Calculated properties

formula; case; method; remark; result
pristine p(2×2)-reconstructed Ge(100) with buckled dimers; S atom (bonded to H and C, and to Ge of the surface) of intact adsorbed BuSH, coverage 0.78 per nm²; PBEsol ΔSCF on r2SCAN+rVV10 geometries; "not checked against measurements; less sure, as electrons probably drifted into a level that the hole pulls down"; core-level S 2p3/2 binding-energy shift (relative to S bonded to H and C in gaseous BuSH) -0.22 eV
gaseous methanesulfonic acid (MeSO3H); S atom (bonded to 3 O and C), isolated molecule; CCSD(T) with a fixed core hole on r2SCAN+rVV10 geometries; -; shift in S 2p3/2 core ionisation energy relative to sulfur attached to 2 H in H2S gas 4.81 eV